{"formula": "amorphous HfO2 with 6.7 OH per nm²", "case": "reaction O-H* + Hf(OiPr)4 → O-Hf(OiPr)3* + iPrOH (Hf(OiPr)4 = tetraisopropoxohafnium) at a full inhibitor layer of bis(dimethylamino)dimethylsilane (bound by SiMe2(NMe2)2 + H* → SiC4H12N* + C2H7N; 1.7 per nm²), 1.19 nm² cell, gas at 10 Pa", "xc": "transition-state theory on optB88-vdW//r2SCAN+rVV10", "remark": "not checked against measurements; a surface atom is drawn up, over an unknown barrier; crowded by its periodic images; from a constrained structure, not a true saddle; one patch of a glass that a learned potential made; the top may be a constrained point on the way into the layer; with estimated vibrations", "Arrhenius activation energy of the reaction from the adsorbed state at 250 °C [eV]": 1.27, "base-10 logarithm of the unimolecular rate constant from the adsorbed state in s⁻¹ at 250 °C": -0.9}